First-principles data

1. ZnCsSb in P-6m2, No. 187: PET-MAD-S 1.6 (machine-learned potential) ΔHf -0.53 eV/atom
2. ZrWGe in P-62m: r2SCAN ΔHf -0.38 eV/atom